ruthenium aluminide [Pm-3m], random distribution of Ti on the Al sublattice, c = 11.8/100 per lattice site, or 24% relative to Al sites only, static ions, directional average by r2SCAN + Kubo-Greenwood on PBEsol geometries → residual resistivity ρ0 33.9 μΩ-cm, residual resistivity per unit defect concentration 2.9 μΩ cm per % of sites